1. pyrochlore Gd2Ru2O7, (110) surface: the study of adsorption in HSE06 (starting from r2SCAN's structures) hybrid-DFT (HSE06) adsorption energy for *H -1.25 eV
2. La5Cu6 [Cmmm], (010) surface: the study of adsorption in HSE06 (starting from r2SCAN's structures) (remark: on one of two sides that nearly tie) hybrid-DFT (HSE06) adsorption energy for *H -0.648 eV
3. KMo3Se3 [P63/m], (10-10) surface: the study of adsorption in HSE06 (starting from r2SCAN's structures) (remark: at this coverage) hybrid-DFT (HSE06) adsorption energy for *H 1.06 eV, HSE06 adsorption energy of OH 0.697 eV, difference in adsorption energy (H minus OH) at the HSE06 level 0.37 eV
4. Rh3InSnSe2 [R-3m], (0001) surface: the study of adsorption in HSE06 (starting from r2SCAN+rVV10's structures) hybrid-DFT (HSE06) adsorption energy for *H -0.71 eV
5. NiAuBi3 [P21/m], (001) surface: the study of adsorption in HSE06 (starting from r2SCAN's structures) hybrid-DFT (HSE06) adsorption energy for *H 0.526 eV, HSE06 adsorption energy of CO 0.00 eV, difference in adsorption energy (H minus CO) at the HSE06 level 0.52 eV
6. Mo5B3 [I4/mcm], (102) surface: the study of adsorption in HSE06 (starting from r2SCAN's structures) hybrid-DFT (HSE06) adsorption energy for *H -1.128 eV
7. CaCuAs2 [Pnma], (410) surface: the study of adsorption in HSE06 (starting from r2SCAN's structures) hybrid-DFT (HSE06) adsorption energy for *H -0.09 eV
8. Zr3NiC [Cmcm], (011) surface: the study of adsorption in HSE06 (starting from r2SCAN's structures) hybrid-DFT (HSE06) adsorption energy for *H -1.25 eV, HSE06 adsorption energy of OH -2.448 eV, difference in adsorption energy (H minus OH) at the HSE06 level 1.20 eV
9. KCuZrS3 [Cmcm], (130) surface: the study of adsorption in HSE06 (starting from r2SCAN+rVV10's structures) hybrid-DFT (HSE06) adsorption energy for *H 0.71 eV
10. Hf3ZnC2 [P63/mmc], (0001) surface: the study of adsorption in HSE06 (starting from r2SCAN's structures) hybrid-DFT (HSE06) adsorption energy for *H -1.54 eV, hybrid-DFT (HSE06) adsorption energy for *N -2.97 eV, difference in adsorption energies (H minus N) at the HSE06 level 1.43 eV
11. Sc4N3 [R-3m], (01-18) surface: the study of adsorption in HSE06 (starting from r2SCAN's structures) hybrid-DFT (HSE06) adsorption energy for *H -0.57 eV
12. ilmenite-type ZnGeO3 [R-3], (0001) surface: the study of adsorption in HSE06 (starting from r2SCAN's structures) (remark: at this coverage) hybrid-DFT (HSE06) adsorption energy for *H 1.33 eV
13. InTaO3 [C2/m], (001) surface: the study of adsorption in HSE06 (starting from r2SCAN's structures) (remark: at this coverage) hybrid-DFT (HSE06) adsorption energy for *H 0.67 eV
14. Hf2CuGe2 [C2/m], (20-1) surface: the study of adsorption in HSE06 (starting from r2SCAN's structures) hybrid-DFT (HSE06) adsorption energy for *H -0.606 eV, HSE06 adsorption energy of CO -1.03 eV, difference in adsorption energy (H minus CO) at the HSE06 level 0.42 eV
15. Zr2TlC [P63/mmc], (0001) surface: the study of adsorption in HSE06 (starting from r2SCAN's structures) hybrid-DFT (HSE06) adsorption energy for *H -1.597 eV
16. GaTi3N2 [P63/mmc], (10-10) surface: the study of adsorption in HSE06 (starting from r2SCAN's structures) hybrid-DFT (HSE06) adsorption energy for *H -0.524 eV